Relaxed structures from a DFT study of interstitial Be at the threading edge (a-type) dislocation in GaN (P63mc)

They can include metastable forms and reference structures, such as a clean host or a free molecule. Learned potentials proposed many of the starting structures, and made any amorphous part.

The defect in the dipole's cell (BeGa340N340, charge +2, net moment 2 μB), relaxed in r2SCAN:
681
Lattice="27.1054 0 -0.0001 1.511 27.6512 -0.0001 0 0 10.3674" pbc="T T T"
Ga 19.52 1.548 -0.001
Ga 16.19 1.609 -0.001
Ga 22.859 1.6 -0.001
Ga 12.818 1.773 -0.001
Ga 26.25 1.759 0
Ga 2.559 1.942 0
Ga 9.423 1.953 -0.001
Ga 5.996 2.12 0
Ga 4.132 4.718 0.009
Ga 7.856 4.736 0.01
Ga 27.199 10.037 0
Ga 11.894 10.127 -0.001
Ga 8.978 10.43 -0.001
Ga 4.45 13.281 0
Ga 7.519 13.303 0
Ga 18.02 15.387 0
Ga 24.051 15.432 0.001
Ga 2.903 15.978 0
Ga 9.046 16.02 0
Ga 5.973 16.063 -0.001
Ga 19.551 18.013 0.014
Ga 22.51 18.035 0.013
Ga 13.663 18.606 0.001
Ga 1.306 18.688 0.001
Ga 4.393 18.802 0
Ga 7.507 18.822 0
Ga 10.608 18.751 0
Ga 18.488 21.147 0.015
Ga 23.569 21.178 0.016
Ga 15.422 21.314 0.006
Ga 26.649 21.365 0.006
Ga 2.711 21.505 0
Ga 12.28 21.462 0
Ga 5.907 21.568 -0.001
Ga 9.102 21.552 -0.001
Ga 21.033 23.679 0.025
Ga 17.485 23.923 0.008
Ga 24.588 23.945 0.009
Ga 14.111 24.101 0.002
Ga 27.981 24.128 0.002
Ga 10.794 24.242 -0.001
Ga 4.212 24.259 -0.001
Ga 7.506 24.297 -0.001
Ga 19.341 26.484 0.003
Ga 22.723 26.487 0.003
Ga 15.928 26.673 0.003
Ga 26.153 26.679 0.003
Ga 2.454 26.858 0.001
Ga 12.543 26.852 0.001
Ga 5.838 27.003 0
Ga 9.173 27.001 0
Be 21.028 20.185 0.081
N 2.101 7.359 1.95
N 5.207 7.796 1.934
N 6.785 7.808 1.935
N 17.976 9.812 1.942
N 21.078 9.777 1.941
N 14.903 9.95 1.944
N 24.172 9.855 1.941
N 27.215 10.049 1.942
N 11.874 10.141 1.944
N 3.037 10.376 1.925
N 8.942 10.419 1.925
N 5.988 10.653 1.91
N 19.525 12.557 1.933
N 22.575 12.579 1.932
N 16.5 12.699 1.939
N 25.585 12.77 1.937
N 13.507 12.912 1.941
N 1.437 13.066 1.935
N 10.533 13.135 1.936
N 4.438 13.296 1.93
N 7.527 13.317 1.93
N 21.037 15.285 1.913
N 18.041 15.422 1.933
N 24.028 15.467 1.932
N 15.079 15.681 1.941
N 26.977 15.781 1.938
N 12.085 15.879 1.94
N 2.888 15.992 1.938
N 9.058 16.033 1.938
N 5.971 16.072 1.938
N 19.57 18.076 1.923
N 22.489 18.096 1.922
N 16.683 18.438 1.939
N 25.373 18.498 1.937
N 13.672 18.623 1.943
N 1.296 18.7 1.942
N 4.389 18.807 1.943
N 7.51 18.826 1.944
N 10.617 18.761 1.944
N 19.521 1.524 1.964
N 16.193 1.583 1.965
N 22.856 1.57 1.965
N 12.816 1.748 1.964
N 26.252 1.729 1.964
N 2.562 1.916 1.966
N 9.42 1.931 1.967
N 5.995 2.095 1.976
N 17.882 4.274 1.958
N 21.164 4.261 1.958
N 24.471 4.333 1.959
N 14.587 4.369 1.96
N 0.732 4.496 1.964
N 11.241 4.536 1.965
N 4.17 4.71 1.978
N 7.816 4.729 1.979
N 19.524 7.006 1.95
N 22.734 7.028 1.95
N 16.321 7.071 1.951
N 25.959 7.142 1.952
N 13.116 7.209 1.953
N 9.884 7.412 1.951
N 18.53 21.155 1.959
N 23.523 21.178 1.959
N 15.449 21.308 1.96
N 26.621 21.352 1.959
N 2.702 21.495 1.953
N 9.106 21.547 1.952
N 12.291 21.457 1.953
N 5.906 21.561 1.951
N 21.031 23.613 1.993
N 17.492 23.889 1.972
N 24.579 23.905 1.972
N 14.118 24.073 1.962
N 27.974 24.094 1.962
N 4.208 24.236 1.959
N 10.799 24.222 1.96
N 7.507 24.28 1.959
N 19.349 26.449 1.973
N 22.715 26.45 1.973
N 15.934 26.639 1.967
N 26.147 26.64 1.967
N 2.45 26.824 1.964
N 12.548 26.823 1.964
N 5.834 26.978 1.966
N 9.177 26.978 1.966
Ga 19.861 19.908 2.433
Ga 22.195 19.927 2.432
Ga 17.851 0.668 2.592
Ga 21.191 0.667 2.592
Ga 14.47 0.829 2.593
Ga 24.587 0.827 2.594
Ga 0.889 1.006 2.595
Ga 11.084 1.008 2.594
Ga 4.309 1.175 2.593
Ga 7.68 1.177 2.593
Ga 16.22 3.434 2.591
Ga 19.52 3.376 2.591
Ga 22.828 3.419 2.591
Ga 12.885 3.587 2.593
Ga 26.182 3.564 2.593
Ga 2.478 3.747 2.601
Ga 9.504 3.765 2.601
Ga 5.995 3.963 2.607
Ga 17.909 6.118 2.589
Ga 21.134 6.103 2.589
Ga 14.687 6.212 2.59
Ga 24.371 6.173 2.59
Ga 0.523 6.328 2.593
Ga 11.454 6.373 2.593
Ga 3.796 6.513 2.606
Ga 8.197 6.535 2.606
Ga 19.519 8.844 2.59
Ga 16.401 8.911 2.591
Ga 22.649 8.864 2.591
Ga 25.756 8.977 2.594
Ga 13.324 9.053 2.594
Ga 1.698 9.185 2.6
Ga 10.295 9.246 2.6
Ga 4.606 9.573 2.607
Ga 7.384 9.59 2.607
Ga 17.977 11.642 2.59
Ga 21.057 11.603 2.589
Ga 24.132 11.685 2.59
Ga 14.942 11.792 2.591
Ga 27.154 11.892 2.592
Ga 11.946 11.995 2.591
Ga 3.007 12.205 2.594
Ga 8.976 12.248 2.594
Ga 5.989 12.421 2.598
Ga 19.508 14.368 2.586
Ga 22.578 14.389 2.586
Ga 16.489 14.528 2.59
Ga 25.592 14.599 2.59
Ga 13.518 14.761 2.589
Ga 1.443 14.899 2.59
Ga 10.527 14.97 2.59
Ga 4.449 15.105 2.593
Ga 7.508 15.126 2.593
Ga 21.036 17.063 2.586
Ga 18.032 17.234 2.595
Ga 24.038 17.278 2.594
Ga 15.112 17.527 2.588
Ga 26.954 17.618 2.588
Ga 12.103 17.717 2.59
Ga 2.873 17.816 2.592
Ga 5.956 17.895 2.591
Ga 9.049 17.859 2.591
Ga 16.924 20.26 2.61
Ga 25.139 20.313 2.61
Ga 1.154 20.523 2.594
Ga 13.82 20.455 2.593
Ga 4.324 20.634 2.59
Ga 10.674 20.592 2.59
Ga 7.504 20.655 2.59
Ga 19.128 22.921 2.598
Ga 22.936 22.941 2.599
Ga 15.735 23.129 2.588
Ga 26.345 23.169 2.589
Ga 2.579 23.322 2.589
Ga 12.417 23.288 2.588
Ga 5.87 23.393 2.589
Ga 9.139 23.38 2.589
Ga 21.031 25.537 2.594
Ga 17.589 25.724 2.596
Ga 24.482 25.738 2.597
Ga 14.196 25.906 2.593
Ga 27.896 25.923 2.593
Ga 4.173 26.072 2.591
Ga 7.506 26.119 2.591
Ga 10.831 26.061 2.591
N 20.236 19.87 4.439
N 21.823 19.883 4.439
N 17.912 6.123 4.543
N 21.128 6.11 4.543
N 14.708 6.214 4.542
N 24.35 6.18 4.542
N 0.452 6.325 4.542
N 11.529 6.364 4.542
N 3.57 6.495 4.528
N 8.429 6.515 4.528
N 19.516 8.84 4.535
N 16.402 8.903 4.535
N 22.644 8.861 4.534
N 13.338 9.038 4.535
N 25.744 8.967 4.533
N 1.667 9.165 4.534
N 10.329 9.221 4.535
N 4.542 9.538 4.51
N 7.451 9.555 4.51
N 17.968 11.63 4.529
N 21.057 11.594 4.528
N 24.141 11.672 4.528
N 14.936 11.778 4.532
N 27.161 11.878 4.531
N 11.939 11.973 4.534
N 3.007 12.191 4.524
N 8.977 12.233 4.525
N 5.99 12.375 4.515
N 19.501 14.35 4.518
N 22.587 14.372 4.518
N 16.49 14.524 4.529
N 25.594 14.596 4.528
N 13.512 14.742 4.533
N 1.449 14.887 4.529
N 10.52 14.955 4.531
N 4.455 15.084 4.526
N 7.5 15.104 4.527
N 21.039 17.019 4.503
N 18.077 17.247 4.523
N 23.997 17.293 4.523
N 15.139 17.515 4.534
N 26.93 17.61 4.532
N 12.112 17.706 4.536
N 2.863 17.806 4.534
N 9.046 17.848 4.535
N 5.951 17.886 4.534
N 13.885 20.45 4.549
N 28.197 20.522 4.548
N 4.303 20.636 4.544
N 10.693 20.59 4.544
N 7.502 20.657 4.543
N 5.865 23.407 4.549
N 9.141 23.392 4.549
N 17.846 0.689 4.56
N 21.196 0.691 4.559
N 14.47 0.851 4.557
N 24.586 0.854 4.556
N 0.89 1.037 4.558
N 11.082 1.035 4.558
N 4.314 1.212 4.563
N 7.675 1.211 4.563
N 16.218 3.45 4.552
N 19.519 3.391 4.552
N 22.828 3.439 4.551
N 12.888 3.604 4.553
N 26.178 3.587 4.553
N 2.473 3.771 4.563
N 9.51 3.785 4.563
N 5.996 4.032 4.58
N 17.112 20.249 4.561
N 24.955 20.305 4.561
N 19.198 22.933 4.57
N 22.869 22.955 4.57
N 15.769 23.135 4.556
N 26.311 23.178 4.555
N 2.565 23.337 4.552
N 12.43 23.298 4.552
N 21.032 25.566 4.571
N 17.599 25.738 4.564
N 24.472 25.755 4.563
N 14.201 25.925 4.557
N 27.89 25.947 4.557
N 4.174 26.099 4.556
N 7.505 26.141 4.555
N 10.829 26.084 4.556
Ga 4.882 7.719 5.099
Ga 7.114 7.736 5.1
Ga 19.52 1.549 5.183
Ga 16.19 1.609 5.183
Ga 22.859 1.6 5.183
Ga 12.819 1.769 5.184
Ga 26.248 1.755 5.184
Ga 2.557 1.937 5.185
Ga 9.426 1.948 5.185
Ga 5.996 2.12 5.183
Ga 17.883 4.289 5.18
Ga 21.161 4.277 5.18
Ga 14.595 4.382 5.179
Ga 24.462 4.351 5.179
Ga 0.708 4.506 5.178
Ga 11.265 4.542 5.178
Ga 4.123 4.728 5.188
Ga 7.865 4.746 5.188
Ga 19.522 7.01 5.179
Ga 22.718 7.032 5.178
Ga 16.335 7.072 5.178
Ga 25.908 7.143 5.178
Ga 13.168 7.207 5.177
Ga 1.944 7.351 5.184
Ga 10.044 7.4 5.184
Ga 17.974 9.803 5.181
Ga 21.073 9.769 5.181
Ga 24.164 9.848 5.182
Ga 14.911 9.94 5.181
Ga 27.193 10.043 5.183
Ga 11.898 10.129 5.183
Ga 3.008 10.38 5.181
Ga 8.974 10.421 5.181
Ga 5.99 10.586 5.171
Ga 19.518 12.539 5.181
Ga 22.58 12.562 5.181
Ga 16.494 12.688 5.18
Ga 25.589 12.761 5.18
Ga 13.5 12.894 5.181
Ga 1.444 13.059 5.181
Ga 10.529 13.126 5.182
Ga 4.451 13.273 5.183
Ga 7.517 13.294 5.183
Ga 21.038 15.252 5.183
Ga 18.049 15.415 5.178
Ga 24.021 15.461 5.178
Ga 15.073 15.661 5.181
Ga 26.985 15.767 5.182
Ga 12.077 15.863 5.183
Ga 2.898 15.977 5.183
Ga 9.047 16.019 5.183
Ga 5.971 16.061 5.183
Ga 19.642 18.108 5.152
Ga 22.419 18.128 5.153
Ga 16.716 18.413 5.19
Ga 25.343 18.477 5.191
Ga 13.689 18.605 5.185
Ga 1.281 18.686 5.186
Ga 4.383 18.801 5.184
Ga 7.507 18.82 5.184
Ga 10.618 18.75 5.184
Ga 18.835 21.109 5.172
Ga 23.224 21.134 5.172
Ga 15.546 21.298 5.176
Ga 26.529 21.347 5.177
Ga 2.672 21.498 5.182
Ga 9.112 21.549 5.182
Ga 12.322 21.455 5.182
Ga 5.898 21.565 5.182
Ga 21.031 23.694 5.199
Ga 17.511 23.897 5.192
Ga 24.561 23.918 5.192
Ga 14.129 24.086 5.184
Ga 27.964 24.111 5.185
Ga 10.801 24.235 5.183
Ga 4.205 24.252 5.183
Ga 7.506 24.292 5.182
Ga 19.343 26.488 5.186
Ga 22.721 26.49 5.186
Ga 15.934 26.664 5.187
Ga 26.146 26.669 5.187
Ga 2.449 26.85 5.185
Ga 12.548 26.845 5.184
Ga 5.837 26.999 5.183
Ga 9.174 26.997 5.183
N 19.521 1.523 7.148
N 16.194 1.582 7.149
N 22.856 1.569 7.149
N 12.817 1.746 7.148
N 26.251 1.727 7.148
N 17.882 4.274 7.142
N 21.164 4.26 7.141
N 24.471 4.333 7.143
N 14.587 4.368 7.144
N 0.731 4.495 7.147
N 11.241 4.534 7.148
N 19.524 7.006 7.134
N 22.734 7.028 7.135
N 16.322 7.071 7.135
N 25.958 7.142 7.137
N 13.117 7.209 7.138
N 2.101 7.358 7.143
N 9.883 7.41 7.144
N 17.976 9.813 7.126
N 21.078 9.777 7.125
N 24.172 9.856 7.125
N 14.904 9.951 7.128
N 11.875 10.141 7.128
N 27.214 10.05 7.126
N 3.036 10.377 7.112
N 8.942 10.419 7.112
N 5.988 10.657 7.088
N 19.525 12.558 7.117
N 22.574 12.579 7.116
N 16.503 12.702 7.121
N 25.582 12.774 7.119
N 13.508 12.913 7.125
N 1.435 13.067 7.119
N 10.533 13.136 7.12
N 4.437 13.298 7.113
N 7.528 13.319 7.113
N 21.037 15.284 7.106
N 18.049 15.427 7.11
N 24.019 15.473 7.109
N 15.082 15.683 7.125
N 26.974 15.784 7.122
N 12.086 15.88 7.124
N 2.886 15.993 7.121
N 9.058 16.034 7.121
N 5.971 16.073 7.121
N 19.591 18.113 7.081
N 22.467 18.135 7.082
N 16.69 18.437 7.127
N 25.365 18.497 7.127
N 13.679 18.623 7.126
N 1.29 18.7 7.125
N 4.387 18.807 7.126
N 7.51 18.826 7.127
N 10.619 18.762 7.127
N 18.644 21.125 7.114
N 23.413 21.148 7.113
N 15.469 21.313 7.121
N 26.602 21.357 7.12
N 2.695 21.495 7.131
N 9.108 21.546 7.133
N 12.299 21.457 7.131
N 5.904 21.561 7.133
N 14.122 24.071 7.145
N 27.971 24.091 7.144
N 4.207 24.235 7.142
N 10.8 24.221 7.143
N 7.507 24.279 7.142
N 26.145 26.635 7.15
N 2.449 26.823 7.147
N 12.548 26.822 7.147
N 5.834 26.977 7.149
N 9.178 26.977 7.149
N 2.562 1.917 7.152
N 9.42 1.931 7.152
N 5.995 2.094 7.159
N 4.17 4.712 7.159
N 7.816 4.731 7.16
N 5.213 7.799 7.15
N 6.778 7.81 7.151
N 21.031 23.616 7.182
N 17.502 23.872 7.157
N 24.569 23.889 7.157
N 19.35 26.448 7.158
N 22.714 26.449 7.158
N 15.937 26.635 7.15
Ga 17.851 0.667 7.776
Ga 21.192 0.666 7.776
Ga 14.471 0.826 7.776
Ga 24.586 0.825 7.776
Ga 0.89 1.006 7.777
Ga 11.083 1.009 7.777
Ga 4.309 1.176 7.776
Ga 7.68 1.177 7.775
Ga 16.219 3.433 7.774
Ga 19.52 3.375 7.774
Ga 22.828 3.418 7.774
Ga 12.884 3.586 7.775
Ga 26.182 3.564 7.775
Ga 2.481 3.752 7.78
Ga 9.501 3.769 7.779
Ga 5.995 3.964 7.781
Ga 17.909 6.118 7.773
Ga 21.134 6.103 7.773
Ga 14.687 6.212 7.773
Ga 24.372 6.173 7.773
Ga 0.527 6.327 7.77
Ga 11.451 6.372 7.769
Ga 3.823 6.528 7.771
Ga 8.171 6.55 7.772
Ga 19.519 8.844 7.774
Ga 16.401 8.911 7.775
Ga 22.649 8.864 7.774
Ga 25.756 8.977 7.776
Ga 13.324 9.053 7.776
Ga 1.699 9.184 7.778
Ga 10.293 9.245 7.778
Ga 4.611 9.559 7.761
Ga 7.379 9.576 7.761
Ga 17.977 11.642 7.774
Ga 21.057 11.602 7.773
Ga 24.133 11.685 7.774
Ga 14.943 11.793 7.774
Ga 27.153 11.894 7.773
Ga 11.946 11.995 7.774
Ga 3.008 12.204 7.773
Ga 8.974 12.247 7.773
Ga 5.989 12.42 7.772
Ga 19.506 14.366 7.773
Ga 22.579 14.387 7.773
Ga 16.492 14.532 7.771
Ga 25.588 14.602 7.77
Ga 13.519 14.761 7.772
Ga 1.442 14.9 7.773
Ga 10.528 14.971 7.773
Ga 4.448 15.106 7.775
Ga 7.508 15.127 7.775
Ga 21.036 17.064 7.756
Ga 18.041 17.234 7.763
Ga 24.028 17.279 7.763
Ga 15.113 17.527 7.776
Ga 26.952 17.618 7.777
Ga 12.105 17.718 7.773
Ga 2.87 17.817 7.775
Ga 5.956 17.896 7.774
Ga 9.049 17.86 7.774
Ga 16.929 20.266 7.762
Ga 25.133 20.321 7.762
Ga 1.147 20.525 7.767
Ga 13.828 20.457 7.766
Ga 4.321 20.635 7.77
Ga 10.677 20.593 7.77
Ga 7.504 20.656 7.771
Ga 19.143 22.914 7.793
Ga 22.922 22.935 7.792
Ga 15.736 23.13 7.775
Ga 26.343 23.17 7.775
Ga 2.578 23.322 7.772
Ga 12.417 23.288 7.771
Ga 5.87 23.393 7.772
Ga 9.139 23.38 7.772
Ga 21.031 25.534 7.778
Ga 17.592 25.717 7.774
Ga 24.479 25.731 7.774
Ga 14.196 25.905 7.775
Ga 27.896 25.922 7.775
Ga 4.173 26.072 7.774
Ga 7.506 26.119 7.774
Ga 10.832 26.06 7.774
Ga 19.793 19.841 7.853
Ga 22.265 19.863 7.853
N 17.848 0.686 9.744
N 21.194 0.688 9.743
N 14.467 0.857 9.739
N 24.589 0.86 9.739
N 0.893 1.045 9.741
N 11.079 1.042 9.741
N 4.315 1.217 9.746
N 7.673 1.216 9.746
N 19.519 3.39 9.735
N 22.828 3.439 9.735
N 16.218 3.45 9.735
N 12.885 3.607 9.736
N 26.18 3.59 9.736
N 2.479 3.781 9.745
N 9.503 3.795 9.746
N 17.911 6.123 9.727
N 21.129 6.11 9.726
N 14.704 6.214 9.726
N 24.354 6.18 9.726
N 0.464 6.322 9.722
N 11.516 6.362 9.723
N 3.629 6.503 9.716
N 8.368 6.523 9.717
N 19.517 8.84 9.718
N 16.401 8.902 9.719
N 22.646 8.86 9.718
N 13.332 9.034 9.718
N 25.749 8.965 9.717
N 1.681 9.162 9.716
N 10.317 9.219 9.718
N 4.564 9.556 9.687
N 7.431 9.575 9.687
N 17.968 11.629 9.713
N 21.057 11.595 9.712
N 24.143 11.671 9.712
N 14.928 11.769 9.715
N 27.171 11.868 9.714
N 11.934 11.969 9.717
N 3.015 12.189 9.705
N 8.971 12.232 9.706
N 5.99 12.39 9.694
N 19.499 14.356 9.705
N 22.59 14.377 9.704
N 16.469 14.503 9.708
N 25.615 14.574 9.707
N 13.502 14.735 9.716
N 1.46 14.88 9.711
N 10.514 14.952 9.714
N 4.459 15.086 9.709
N 7.501 15.107 9.709
N 21.038 17.059 9.679
N 18.009 17.198 9.69
N 24.065 17.243 9.69
N 15.103 17.504 9.719
N 26.965 17.599 9.717
N 12.094 17.701 9.719
N 2.879 17.803 9.716
N 9.041 17.847 9.717
N 5.956 17.885 9.716
N 16.884 20.263 9.712
N 25.181 20.32 9.711
N 1.166 20.524 9.722
N 13.808 20.451 9.723
N 4.326 20.636 9.724
N 10.668 20.591 9.724
N 7.501 20.657 9.724
N 15.74 23.146 9.745
N 26.341 23.191 9.744
N 2.577 23.343 9.735
N 12.417 23.304 9.736
N 5.869 23.41 9.733
N 9.138 23.395 9.733
N 17.59 25.751 9.742
N 24.481 25.769 9.741
N 14.194 25.936 9.739
N 27.897 25.959 9.739
N 4.177 26.105 9.739
N 7.505 26.146 9.738
N 10.826 26.09 9.739
N 5.996 4.036 9.761
N 19.687 19.83 9.765
N 22.376 19.855 9.765
N 19.143 22.917 9.763
N 22.925 22.943 9.762
N 21.032 25.549 9.756
Ga 17.883 4.289 10.364
Ga 21.161 4.277 10.364
Ga 14.594 4.382 10.363
Ga 24.463 4.351 10.363
Ga 0.71 4.505 10.364
Ga 11.263 4.54 10.364
Ga 19.522 7.01 10.362
Ga 22.72 7.032 10.362
Ga 16.333 7.071 10.362
Ga 25.912 7.142 10.361
Ga 13.163 7.205 10.361
Ga 1.945 7.347 10.364
Ga 10.045 7.398 10.364
Ga 4.798 7.804 10.354
Ga 7.197 7.823 10.355
Ga 17.973 9.802 10.364
Ga 21.074 9.77 10.365
Ga 24.166 9.846 10.366
Ga 14.906 9.934 10.365
Ga 3.006 10.388 10.366
Ga 5.991 10.624 10.365
Ga 19.519 12.54 10.366
Ga 22.58 12.562 10.366
Ga 16.486 12.675 10.365
Ga 25.599 12.748 10.365
Ga 13.496 12.889 10.364
Ga 1.448 13.055 10.364
Ga 10.527 13.125 10.365
Ga 21.038 15.265 10.359
Ga 15.061 15.654 10.364
Ga 26.997 15.76 10.364
Ga 12.071 15.86 10.366
Ga 16.671 18.414 10.363
Ga 25.387 18.478 10.363
